DFT results

HISS gives BaZnO2 (P3121) a calculated energy gap of 4.77 eV.